Calculated properties

Q: What does r2SCAN+D3(BJ) give for TaMoS3Te (space group P3m1)?
A: The mean atomic volume is 20.3 Å³ per atom.

Q: What does DFT-HSE06 give for Ca₂RuRhGe₂ (space group #115)?
A: The calculated energy gap is 0.00 eV.

Task: estimate the GAM result for ordered InP₀.₅As₀.₅ (space group #11).
Answer: mean atomic volume 29.3 Å³ per atom

Q: What does DFT-HSE06 give for FrAgF₅ (space group #12)?
A: The calculated energy gap is 0.00 eV.

Task: estimate the BLYP result for Ba₄SbCl₅ (space group #71).
Answer: mean atomic volume 41.3 Å³ per atom

Task: estimate the DFT-PBEsol result for NiCu₃In₂ (space group #164).
Answer: near-Fermi-level density of states (DOS, window half-width ≈ 0.2 eV) 0.309 states/eV per atom, shear modulus (VRH average) 31.33 GPa, Young's modulus (Voigt–Reuss–Hill average) 87.14 GPa, elastic constant C11 213.0 GPa, elastic constant C12 116.4 GPa and elastic constant C13 80.54 GPa

Task: estimate the DFT-r2SCAN result for V₆RuPd (space group #200).
Answer: mean atomic volume 13.5 Å³ per atom

Task: estimate the DFT-PBEsol result for BaMgAu₂ (space group #166) (remark: without LO-TO splitting).
Answer: ω_max(Γ) 256 cm^-1

Q: What does DFT-r2SCAN give for Ge₂SiC (space group #115) (+0.75% uniaxial strain parallel to [110])?
A: The mean ε_trans is -0.174 %.

Q: What does DFT-r2SCAN give for TiGe₃C₄ (space group #156)?
A: The volumetric mass density is 5.303 g cm⁻³, the mean nearest-neighbor separation is 1.989 angstrom, the a-axis lattice constant is 3.252 angstrom, the c lattice constant is 10.73 angstrom and the avg. NN distance at the Ge site (4 neighbors) is 1.988 angstrom.

Task: estimate the PET-OMat-S (machine-learned potential) result for Ru₂CoAl₄ (space group #166) (-1% uniaxial strain parallel to [112̄0]).
Answer: strain energy 0.752 meV atom⁻¹ and uniaxial stress (+ tensile, − compressive) -1.646 GPa

Task: estimate the DFT-HSE06 result for Ca2PdPtH8 (space group C2/m).
Answer: calculated energy gap 1.78 eV